Calculated properties

## CsPt2Al (I-42d)
hybrid DFT (HSE06) results
theoretical VBM–CBM gap: 0.46 eV

## CuFeSc2O5 (P-6m2, hexagonal)
r²SCAN+U results
theoretical VBM–CBM gap: 0.91 eV